Computed values

At the PBE0-D3(BJ) level, the gas-phase reaction SiMe3(OAc) → SiMe3 + OAc shows a shortest Si–O bond distance to the departing ligand in the reactant of 1.707 Å, a largest Si-O separation between the centre and the leaving ligand in the reactant of 2.931 Å, a summed Wiberg-Mayer bond order to the departing ligand of 0.69, a k_rel (relaxed force constant) of the bond undergoing dissociation of 329 N/m, an atoms-in-molecules (AIM) charge on the leaving ligand in the reactant of -0.86 e and a De (frozen fragment geometries) of 514 kJ mol⁻¹.
According to PBE0-D3(BJ), the gas-phase reaction SiCl3(acac) → SiCl3 + acac (acac: acetylacetonato) has a shortest Si–O bond distance to the departing ligand in the reactant of 1.719 Å, a largest Si-O separation between the centre and the leaving ligand in the reactant of 1.869 Å, a summed Wiberg-Mayer bond order to the departing ligand of 1.02, an atoms-in-molecules (AIM) charge on the leaving ligand in the reactant of -0.81 e and a De (frozen fragment geometries) of 499 kJ mol⁻¹.